Calculated properties

With r2SCAN meta-GGA, we obtain for tetragonal Ca2Ir4GaSi3 [P-4m2] a product of resistivity and electron mean free path along the least favourable axis of 30.7 ×10⁻¹⁶ Ω m².